ordered InP$_{0.5}$As$_{0.5}$ in P$\bar{4}$m2 by rev-vdW-DF2 -> atomic volume 28 Å^3/atom